formula; symmetry; case; method; remark; result; observed
rhombohedral perovskite KNbO3; -; point defect Cd_Nb, sublattice concentration 1/7; DFT-r2SCAN; -; "lattice constant a 5.768 Å; lattice constant c 7.072 Å; mean distance from the doped site to its 6 nearest neighbours 2.234 Å; change in volume per atom 4.418 %"; -
Nb4Ru5Ni; C2/m; (100) surface, 13.4 Å film; DFT-r2SCAN; -; surface energy 2.7 J/m²; -
Y5PtAu4; #123; (101) slab, 10.4 Å thick; HSE12s; -; work function 3.5 eV; -
Cr2GaC MAX phase; #194; point defect Mn_Cr, sublattice concentration 1/16; DFT-PBEsol; -; "density of states within about 0.4 eV of the Fermi level 0.879 states/eV per atom; spin polarisation near the Fermi level 0.51 %; net spin moment of the cell 0.935 μB; largest spin moment on one atom 1.350 μB"; -
MgZn2-type KAg2; -; -; DFT-PBEsol; -; volume 23 Å³ per atom; -
V2PtSi2; #127; point defect Cr_V, sublattice concentration 1/12; DFT-r2SCAN; doubtful: it includes the strain energy of another functional's geometry; substitution energy 0.2 eV; -
Pt3TeSe5; Cm; -; PET-OMat-S (machine-learned potential); doubtful: it includes the strain energy of another functional's geometry; formation energy -0.4 eV per atom; -
Cs4IrRhBr10; #139; -; BEEF-vdW; -; magnetic moment 0.1 μB per atom; -
In2CrTeO8; #65; point defect Br_O (next to 1 Cr), sublattice concentration 1/16; r2SCANh; -; "net spin moment of the cell 5 μB; largest spin moment on one atom 2.434 μB"; -
Al; #213; (001) slab, 8.7 Å thick; DFT-HSE06; -; calculated band gap 0.0 eV; bulk Al (phase not stated): band gap = 0 eV (a metal, no gap)
Ca4Au2Ge; #166; (10-11) slab, 4.3 Å thick; DFT-r2SCAN; -; surface energy 0.7 J/m²; -
MgPt5P; #123; point defect Ag_Mg, sublattice concentration 1/4; DFT-r2SCAN; -; density of states within about 0.4 eV of the Fermi level 0.472 states/eV per atom; -
Hf5TiC6; #164; point defect V_C[0] (site 3 of 3), 36-atom cell, chemical potentials of the pure elements; PET-OMat-S (machine-learned potential); -; formation energy 1.0 eV; -
Pd2In3; P4/mbm; (100) surface, 7.3 Å film; DFT-PBEsol; -; calculated band gap 0.0 eV; -
PdCu2Sn2; #187; (11-20) slab, 6.6 Å thick; DFT-HSE06; -; calculated band gap 0.0 eV; -
Ga5AlSb6; #6; point defect As_Sb (site 5 of 6), sublattice concentration 1/12; TM; -; calculated gap between filled and empty levels 0.110 eV; -